Calculated properties

Formula, Symmetry, Case, Theory, Remark, Result
CH₂C(O)CHN(CH₂)CH₂O* dissociation to CH₂N(CH₂)CHC(CH₂)O* + O* at the (111) surface of copper, -, -, rev-vdW-DF2, this method missed its lab check, activation barrier from the adsorbed reactant 0.64 eV
amorphous In-Ga-Zn-O (In:Ga:Zn = 1:3:2), -, "In atom (neighbours O at 2.09, 2.11, 2.16, 2.16, 2.24 and 2.32 Å; nearest metal Ga at 2.91 Å), defect-free, quenched sample 3", r2SCAN ΔSCF, not checked against measurements; a learned potential made the glass, core-level In 3d binding-energy shift (relative to its element's mean in the defect-free film) -0.23 eV
decomposition of adsorbed Ru(tmm)(CO) to adsorbed Ru(CO) and adsorbed trimethylenemethane on Ru(0001), -, tmm: trimethylenemethane, harmonic transition-state theory on RPBE//rev-vdW-DF2, "close to its periodic image, so may depend on the cell's size", "log10 of the forward rate constant in s⁻¹ (200 °C) 3.1; log10 of the forward rate constant in s⁻¹ (300 °C) 4.7; log10 of the forward rate constant in s⁻¹ (400 °C) 5.9; log10 of the backward rate constant in s⁻¹ (300 °C, per site at unit coverages) 4.8"
RuH(PF₃) surface species on a RuAl(100) slab with aluminum termination, -, -, RPBE//rev-vdW-DF2, the same calculation in rev-vdW-DF2 missed its lab check, "formation energy (against Ru(s), HF(g), PH3(g) and H2(g)) -1.93 eV"
first intermediate in the aqueous cleavage of the Si-H bond of SiHF2-H by OH⁻, -, "3 further explicit waters, etchant at 1 mol/L, associative path; at this point: adduct", ωB97M-V/SMD//B3LYP-D4, -, Si-H Wiberg bond order (bond to the leaving group) 0.84; intrinsic atomic orbital charge on the central Si 1.46 e; intrinsic atomic orbital charge on the leaving H -0.26 e; Si-O Wiberg bond order (new bond) 0.67
uncovered (111) face of aluminum, -, "Ga atom (in C2H6Ga; bonded to 2 C, and to 2 Al of the surface) of reacted GaMe3 (split into C2H6Ga (on Al) and CH3 (on Al)), coverage 0.91 per nm²", r2SCAN+rVV10, other products may be lower, bond length Ga-C 1.99 Å; shortest bond length Ga-Al (to the surface) 2.66 Å; longest bond length Ga-Al (to the surface) 2.79 Å; height above the adsorbate-free surface's top heavy atom 2.3 Å
a-SiO₂ slab with 4.1 surface OH per nm², -, "(2,4-dimethylpentadienyl)(ethylcyclopentadienyl)ruthenium adsorbed on a full inhibitor layer of trimethoxy(propyl)silane (bound by Si(nPr)(OMe)3 + H* → SiC5H13O2* + CH4O; 2.8 per nm²), less one molecule per cell,, 1.45 nm² cell", r2SCAN+rVV10, not checked against measurements; one patch of a glass that a learned potential made; the slab has a lower form, molecular adsorption energy (negative if bound) -0.92 eV
reaction [Al(H₂O)₆]³⁺ + F⁻ ⇌ [AlF(H₂O)₅]²⁺ + H₂O in aqueous solution, -, -, LC-ωPBE-D3(BJ)/SMD//B3LYP-D4 with no outer waters, the same calculation in ωB97M-V/SMD missed its lab check; the method's mean absolute error on like measurements is 8.8 log units, log10 of the binding constant at 25 °C 24.6
reaction Co(Cp)* + O* → Co* + cyclo[CH(O)CHCHCHCH]* on Co(0001), -, -, r2SCAN+rVV10//rev-vdW-DF2, "the same calculation in rev-vdW-DF2 missed its lab check; the saddle is only one stage's, and another may be higher; a lower path, on which other bonds change too, may exist; DFT didn't follow the whole path", activation barrier from the separately adsorbed reactants 2.37 eV
the 180° domain wall on (11-20) in wurtzite CdS, -, "the armchair inversion boundary, at -3% biaxial strain across the polar axis", r²SCAN, not checked against measurements, wall energy 152.4 mJ/m²; barrier for the whole wall to move one step 127.1 mJ/m²; change in polarization across the wall 117.2 μC/cm²
underdense amorphous InGaZnO₄ of density 5.53 g/cm³, -, "H atom (neighbours Ga at 1.68 Å (which has 4 O), In at 1.95 Å (4 O); nearest O at 2.31 and 2.46 Å) at an O vacancy holding one H (charge -1; as H on metal; the missing O was bonded to 2 In and 1 Ga; nearest metals In at 1.4 Å, In at 2.1 Å, Ga at 2.7 Å, Ga at 3.2 Å and Zn at 3.2 Å)", r²SCAN, "such values missed their lab check, which had only other elements; a learned potential made the glass; it may ionize in a larger cell; metals trap two of the electrons, and in HSE06 such forms are almost never as stable as charge +1", quadrupole coupling C_Q of ²H 0.070 MHz; field-gradient asymmetry η 0.21
the reaction O2* → 2 O* on Pt(111), -, -, harmonic transition-state theory on rev-vdW-DF2, this method missed its lab check on barriers, "log10 of the forward rate constant in s⁻¹ (200 °C) 9.8; log10 of the forward rate constant in s⁻¹ (300 °C) 10.4; log10 of the forward rate constant in s⁻¹ (400 °C) 10.8; log10 of the backward rate constant in s⁻¹ (300 °C, per site at unit coverages) -5.4; log10 of the reaction probability per collision from the gas (300 °C) -0.1"
hexagonal La2O3, P-3m1, "Br on O's site, on the 1a site with 6 La + 6 O neighbours at a mean 2.94 Å, in the growth that favours it most, with chemical potentials relative to the elements of -3.84 eV for Br and -6.12 eV for O", r2SCAN with HSE06 band edges, a lower state may be missing; not checked against measurements, formation energy with Fermi level at valence band top (charge +1) -2.15 eV; formation energy with Fermi level in mid gap 0.49 eV
polar orthorhombic (Pca21) HfO2 with Ba on 3.12% of the cation sites and compensating vacancies on 1.56% of the O sites, -, "stress-free, one quasi-random Hf31BaO63 cell", HSE, -, mean static permittivity (at fixed strain) 21.3; static permittivity along the long axis a (at fixed strain) 19.1; static permittivity along b (at fixed strain) 22.3; static permittivity along the polar axis c (at fixed strain) 22.5
amorphous In-Ga-Zn-O (In:Ga:Zn = 10:1:1), -, "In atom (bonded to 5 O at 2.07 to 2.17 Å) (the higher in coupling of 2 such), defect-free, quenched sample 2", LAK on r2SCAN geometries, "such values missed their lab check, which had only other elements; a learned potential made the glass", quadrupole coupling C_Q of ¹¹⁵In 243 MHz
hydroxylated α-Al₂O₃(0001) with a bridging OH density of 15.3 nm⁻², -, "band of the antisymmetric Mo-O stretch of O bonded to two Al and Mo (mixed with the bend of OH bonded to two Al; skeletal bend at Al bonded to six O; one mode per cell) at the reacting site after the step O-H* + O-MoF5* → (O)2MoF4* + HF (earlier: MoF6 binds at O-H and loses F as HF), 1.4 nm² cell", rev-vdW-DF2, the product may have lower forms, mean length of the stretching bonds 1.858 Å
gas-phase reaction SbBr3 → SbBr2 + Br, -, -, a collision-limit estimate on ωB97M(2)//PBE0-D3(BJ), not checked against measurements, log10 of an upper bound on the high-pressure rate constant in s⁻¹ (200 °C) -12.6; log10 of an upper bound on the high-pressure rate constant in s⁻¹ (300 °C) -7.4; log10 of an upper bound on the high-pressure rate constant in s⁻¹ (400 °C) -3.8
In-doped wurtzite AlN with In on 8.33% of cation sites, -, "(0001) film at -2% biaxial strain, one quasi-random Al44In4N48 cell", LDA, not checked against measurements, lattice constant a 3.059 Å; lattice constant c 5.068 Å
CH₂CH(CH₂)O* dissociation to CH₂CHCH₂* + O* at the (110) surface of molybdenum, -, -, r2SCAN+rVV10//rev-vdW-DF2, the same calculation in rev-vdW-DF2 missed its lab check, activation barrier from the adsorbed reactant 0.11 eV
Ge(111) surface with all other surface sites capped by H, -, "reaction Br* + H* → HBr(g) (recombinative desorption) at two neighbouring top atoms (Ge-Br and Ge-H), 1.25 nm² cell", rev-vdW-DF2//r2SCAN+rVV10, not checked against measurements, reaction energy (to the separated products) 2.13 eV
isolated neutral Mg–Se atom pair, -, "lowest electronic state found, head-on collision, by centre-of-mass energy", scalar-relativistic ωB97M-V, not checked against measurements, distance of closest approach (at 1 eV) 1.786 Å; distance of closest approach (at 3 eV) 1.680 Å; distance of closest approach (at 10 eV) 1.477 Å; distance of closest approach (at 30 eV) 1.211 Å; distance of closest approach (at 100 eV) 0.911 Å; distance of closest approach (at 300 eV) 0.689 Å
F_O defect in a-Ga-Zn-O (Ga/Zn = 1/5), -, "at an O site originally bonded to Ga at 1.80 Å, Zn at 1.89 Å, Zn at 1.98 Å", DD-PBE0, "a learned potential made the glass; not checked against measurements; one site in one model; the ion has left its site, so it's more like an interstitial near a neutral vacancy", transition level below conduction band (+1/-1) -0.36 eV
SiO₂/Si(001) (model 2), -, O atom (bonded to 3 Si at 1.77 to 1.80 Å; 1.8 Å from the defect's centre; 0.1 Å into the amorphous SiO2 from the interface) at a Si dangling bond (backed by three O) (charge +1; 1.5 Å into the amorphous SiO2 from the interface) in a stack, PBEsol ΔSCF on HSE06 geometries, atoms' shifts narrowly missed their lab check; one small model of the interface, core-level O 1s binding-energy shift (relative to the same atom without the defect) 2.23 eV; initial-state part of the O 1s shift (relative to the same atom without the defect) 2.51 eV; final-state (screening) part of the O 1s shift (relative to the same atom without the defect) -0.28 eV
silicon (111) surface with one OH bonded to every outermost atom, -, "Cl atom (in ClMoO2; bonded to Mo) of the adsorbed product of the step O-H* + MoO2Cl2 → O-MoO2Cl* + HCl, coverage 0.87 per nm²", PBEsol ΔSCF on r2SCAN+rVV10 geometries, "its lab check passed, but had no case like this; an idealized termination; the product may have lower forms; less sure, as electrons probably drifted into a level that the hole pulls down", "core-level Cl 2p3/2 binding energy (from the vacuum level of the adsorbate-free surface, calibrated to one measured line) 204.08 eV"
polar orthorhombic (Pca21) ZrO2 with Lu on 12.5% of the cation sites and compensating vacancies on 3.12% of the O sites, -, "stress-free, one quasi-random Zr28Lu4O62 cell", GGA-PBEsol, not checked against measurements, mean optical permittivity 5.33
the reaction Rh(CH2CHCH2)(CH2CHCH)* → Rh(CH2CHCH2)* + CH2CHCH* on Al/Rh-terminated RhAl(110), -, -, r2SCAN+rVV10//rev-vdW-DF2, this method puts whole depositions too far uphill, reaction energy (each species adsorbed separately) 1.10 eV
aqueous cleavage of the Si-O bond of Si(CH(CH3)2)(OH)2-OSiH3 (a cluster model of a low-k film or a silane's monolayer) by HF, -, "3 further explicit waters, etchant at 1 mol/L, associative path", B3LYP-D4/C-PCM, this method missed its lab check, Gibbs energy rise at 25 °C (between the two points that set ωB97M-V's barrier) 74.4 kJ/mol
isolated neutral Na–Zr atom pair, -, "lowest electronic state found, relative to the separate atoms", scalar-relativistic MP2, "not checked against measurements; less sure, as one determinant describes the pair poorly", interaction energy (1.8 Å apart) 4.547 eV; interaction energy (2 Å apart) 2.483 eV; interaction energy (2.2 Å apart) 1.370 eV; interaction energy (2.4 Å apart) 0.713 eV; interaction energy (2.6 Å apart) 0.259 eV; interaction energy (2.8 Å apart) 0.127 eV
5-layer MoSe₂ with AbA BcB CaC AbA BcB stacking, -, "sites lettered from the bottom, anions in capitals", rev-vdW-DF2 with spin-orbit coupling, not checked against measurements, mean electrostatic potential at layer 2's atoms minus layer 1's (from the bottom) -43.5 mV; mean electrostatic potential at layer 3's atoms minus layer 2's (from the bottom) -54.6 mV; mean electrostatic potential at layer 4's atoms minus layer 3's (from the bottom) -54.8 mV; mean electrostatic potential at layer 5's atoms minus layer 4's (from the bottom) -63.2 mV
the gas-phase reaction BiCl2Br → BiCl2 + Br, -, -, PBE0-D3(BJ), -, Bi-Br distance to the leaving ligand in the reactant 2.572 Å; total Wiberg-Mayer bond order to the leaving ligand 0.91; relaxed force constant of the bond that breaks 171 N/m; Bader charge on the leaving ligand in the reactant -0.45 e; electronic dissociation energy to unrelaxed fragments 287 kJ/mol
Al at an Ru site in a-Ru₄₆W₂₈N₂₆, -, mean over sites, PBEsol on r2SCAN geometries, not checked against measurements; a learned potential made the glass; only 2 sites gave a value; sites were chosen for an easy hop of the host's atom, binding energy to a neighbouring Ru vacancy (positive if they attract) 0.28 eV
Mg-Si co-doped wurtzite Al₀.₆₇Sc₀.₃₃N with 8.33% Mg and 8.33% Si on the cation sites, -, "stress-free, one quasi-random Al24Sc16Si4Mg4N48 cell, single domain", GGA-PBEsol, not checked against measurements, "piezoelectric constant e33 2.83 C/m²; piezoelectric constant e31 -0.75 C/m²; piezoelectric constant e15 -0.26 C/m²; piezoelectric constant e31,f of a clamped film -2.94 C/m²"